DFT results

Q: What does transition-state theory on r²SCAN+rVV10 give for tetrakis(dimethylamido)hafnium adsorbed on a full inhibitor layer of butanethiol (bound by BuSH → C4H9* + S* + ½ H2; 2.7 per nm²) on bare W(110) slab (surface cell area 1.48 nm², p = 10 Pa) (remark: not checked against measurements; with estimated vibrations)?
A: The log10 of the equilibrium fractional coverage by the intact molecule, ignoring reactions (250 °C) is -7.4.

Q: What does r²SCAN give for an O atom (bonded to 1 In and 3 Zn; 2.60 Å from the defect) at interstitial H (charge +1; as a hydroxyl; nearest metals Zn at 2.3 Å, Ga at 2.4 Å, Zn at 2.8 Å, Zn at 2.9 Å and Zn at 3.1 Å) in low-density amorphous structure of InGaZnO4 at 5.53 grams per cubic centimetre (remark: not checked against measurements; a learned potential made the glass; without the cell's charged background, about 0.2 eV higher per unit of positive charge; with the core hole its sign may differ)?
A: The initial-state O 1s binding-energy shift (relative to its element's mean in the defect-free film) is -0.16 eV and the initial-state O 1s binding-energy shift (relative to the same atom without the defect) is 0.24 eV.

Q: What does transition-state theory on optB88-vdW//r²SCAN+rVV10 give for the reaction Mo(CO)6 → Mo(CO)5* + CO at a full inhibitor layer of pivalic acid (bound by tBuCOOH + OH* → C5H9O2* + H2O; 2.8 per nm²), less one molecule per cell, on amorphous SiO2 with 4.1 OH per nm² (1.45 nm² cell, gas at 10 Pa) (remark: not checked against measurements; one patch of a glass that a learned potential made; the slab has a lower form; with estimated vibrations)?
A: The log10 of the rate constant of the reaction from the adsorbed state in s⁻¹ (250 °C) is -0.3.

Q: What does RPBE//r²SCAN+rVV10 give for the reaction C2H2(g) → C2H2* (addition to dangling bonds; one C atom bonds to each site) at two top atoms that surface each other across a trough (bare Si and bare C) on otherwise H-covered 4H-SiC(11-20) (1.07 nm² cell) (remark: not checked against measurements)?
A: The reaction energy (from the separated reactants to the product) is -3.88 eV.

Task: estimate the transition-state theory on optB88-vdW//r²SCAN+rVV10 result for the reaction [C4H9S]* + MoCl5 → Cl* + [C4H9S]MoCl4* at a full inhibitor layer of butanethiol (bound by BuSH → C4H9S* + ½ H2; 5.9 per nm²), less one molecule per cell, on bare Mo(110) (1.54 nm² cell, gas at 10 Pa) (remark: not checked against measurements; from a constrained structure, not a true saddle; other bonds change too; the top may be a constrained point on the way into the layer; with estimated vibrations).
Answer: log10 of the reverse rate constant in s⁻¹ (400 °C) -8.9

Task: estimate the optB88-vdW//rev-vdW-DF2 result for the bond scission of adsorbed CH3CCH that gives CH3CC* and H* on ruthenium (10-15) (remark: not checked against measurements).
Answer: reaction energy (each species adsorbed separately) -0.56 eV

Task: estimate the rev-vdW-DF2 result for a 5-atom In cluster on Si(100)-(2×1), with one H on each dimer atom (lowest form found, unreacted with the surface) (remark: the same calculation in r2SCAN+rVV10 missed its lab check; a larger cell may hold a lower, longer shape; rests on an intact structure that is metastable against reacting with the surface; a cluster reacted with the surface in this method; the flat form isn't level).
Answer: binding energy per atom against isolated adatoms (positive if bound) 0.44 eV, energy to detach one atom as an isolated adatom 0.55 eV, binding energy per atom against free atoms (positive if bound) 1.54 eV and energy to split into adsorbed clusters of 3 and 2 atoms 0.77 eV

Task: estimate the transition-state theory on rev-vdW-DF2//r²SCAN+rVV10 result for the reaction O-H* + Hf(MeCp)2Me2 → O-Hf(MeCp)2Me* + CH4 (Hf(MeCp)2Me2 = dimethylbis(methylcyclopentadienyl)hafnium) at a full inhibitor layer of bis(dimethylamino)dimethylsilane (bound by SiMe2(NMe2)2 + H* → SiC4H12N* + C2H7N; 1.7 per nm²), less one molecule per cell, on amorphous HfO2 with 6.7 OH per nm² (1.19 nm² cell, gas at 10 Pa) (remark: not checked against measurements; one patch of a glass that a learned potential made; with estimated vibrations).
Answer: log10 of the net rate per site in s⁻¹, ignoring competing reactions (150 °C) -2.2, log10 of the net rate per site in s⁻¹, ignoring competing reactions (250 °C) -2.3 and log10 of the net rate per site in s⁻¹, ignoring competing reactions (350 °C) -2.4

Q: What does PBEsol give for CrGa4 [Im-3m] (r2SCAN structure)?
A: The mean Fermi velocity is 4.42 ×10⁵ m/s.